- rhombohedral InBiSe2 [R3m], +1.5% [1-100] uniaxial strain: rSCAN electron effective mass 0.22 m₀
- ScBiSeTe2 [R-3m]: LDA (remark: doubtful: it includes the strain energy of another functional's geometry) formation enthalpy -0.82 eV/atom